First-principles data

Within r2SCAN with HSE06 band edges, a Sn-for-Zr substitution in orthorhombic ZrO$_2$ (Pca2$_1$) (in the growth that favours it most, with chemical potentials relative to the elements of 0 eV for Sn and -5.58 eV for Zr) (remark: not checked against measurements) is found to have a formation energy (charge 0, Fermi level at VBM) of 0.53 eV, a formation energy (charge -1, Fermi level at VBM) of 5.11 eV, a formation energy (charge -2, Fermi level at VBM) of 9.23 eV and a midgap formation energy of 0.53 eV.
Within r2SCAN with HSE06 band edges + a polaron self-interaction correction, a B-for-Zr substitution in monoclinic HfZrO$_4$ (P2$_1$) (an ordered alloy, with chemical potentials relative to the elements of 0 eV for B and 0 eV for Zr) (remark: not checked against measurements) is found to have a formation energy (charge 0, Fermi level at VBM) of 7.31 eV.
Within r2SCAN with HSE06 band edges, an As interstitial in GaN (in the growth that favours it most, with chemical potentials relative to the elements of -0.63 eV for As) (remark: a lower state may be missing; not checked against measurements) is found to have a formation energy (charge +2, Fermi level at VBM) of 5.85 eV, a formation energy (charge +1, Fermi level at VBM) of 6.96 eV, a formation energy (charge 0, Fermi level at VBM) of 8.81 eV, a formation energy (charge -1, Fermi level at VBM) of 11.60 eV and a midgap formation energy of 8.56 eV.
An As-for-O substitution in MgO (with the pure elements as reservoirs) was studied in HSE06 (remark: not checked against measurements), where its formation energy (charge -1, Fermi level at VBM) equals 14.56 eV.
Within r2SCAN with HSE06 band edges, an Y-for-Dy substitution in cubic Dy$_2$O$_3$ (on the 8a site with 6 O neighbours at a mean 2.28 Å, in the growth that favours it most, with chemical potentials relative to the elements of -0.22 eV for Y and 0 eV for Dy) (remark: the guest's 4f shell is frozen; not checked against measurements) is found to have a formation energy (charge 0, Fermi level at VBM) of -0.02 eV, a formation energy (charge -2, Fermi level at VBM) of 11.29 eV and a midgap formation energy of -0.02 eV.
Within r2SCAN with HSE06 band edges + a polaron self-interaction correction, a Mg interstitial in rhombohedral LiNbO$_3$ (R3c) (in the growth that favours it most, with chemical potentials relative to the elements of -2.47 eV for Mg) (remark: a lower state may be missing; not checked against measurements) is found to have a formation energy (charge +1, Fermi level at VBM) of -2.56 eV.
An As-for-O substitution in orthorhombic Si$_2$ON$_2$ (Cmc2$_1$) (in the growth that favours it most, with chemical potentials relative to the elements of 0 eV for As and -4.5 eV for O) was studied in r2SCAN with HSE06 band edges (remark: not converged with the cell's size; an unsure finite-size correction; not checked against measurements), where its formation energy (charge +3, Fermi level at VBM) equals 0.11 eV and its formation energy (charge +2, Fermi level at VBM) equals 0.53 eV.
Within r2SCAN+rVV10 with HSE06 band edges, interstitial Ti in In3AlAs4 (P-43m) (an ordered alloy, in the growth that favours it most, with chemical potentials relative to the elements of -1.46 eV for Ti) (remark: a lower state may be missing; not checked against measurements) is found to have a formation energy (charge +3, Fermi level at VBM) of 0.81 eV, a formation energy (charge +2, Fermi level at VBM) of 1.31 eV, a formation energy (charge +1, Fermi level at VBM) of 1.99 eV and a midgap formation energy of 2.35 eV.
A Cl interstitial in hexagonal MoTe$_2$ (in the growth that favours it most, with chemical potentials relative to the elements of -1.38 eV for Cl) was studied in r2SCAN+rVV10 with HSE06 band edges (remark: a lower state may be missing; not converged with the cell's size; not checked against measurements), where its formation energy (charge +1, Fermi level at VBM) equals 2.26 eV, its formation energy (charge -1, Fermi level at VBM) equals 3.03 eV and its midgap formation energy equals 2.43 eV.
Within r2SCAN with HSE06 band edges, an Au interstitial in ZnO (in the growth that favours it most, with chemical potentials relative to the elements of 0 eV for Au) (remark: a lower state may be missing; not checked against measurements) is found to have a formation energy (charge +2, Fermi level at VBM) of 2.55 eV, a formation energy (charge +1, Fermi level at VBM) of 1.99 eV and a midgap formation energy of 3.26 eV.
An Al interstitial in Ge (in the growth that favours it most, with chemical potentials relative to the elements of 0 eV for Al) was studied in r2SCAN with HSE06 band edges (remark: an unsure finite-size correction; a lower state may be missing; the defect may not keep this charge in a larger cell; not checked against measurements), where its formation energy (charge +2, Fermi level at VBM) equals 2.91 eV.
Within r2SCAN+rVV10 with HSE06 band edges, Bi on As's site in zinc-blende InAs (F-43m) (in the growth that favours it most, with chemical potentials relative to the elements of 0 eV for Bi and -0.64 eV for As) (remark: the defect may not keep this charge in a larger cell; not checked against measurements) is found to have a formation energy (charge +2, Fermi level at VBM) of 0.58 eV and a formation energy (charge +1, Fermi level at VBM) of 0.39 eV.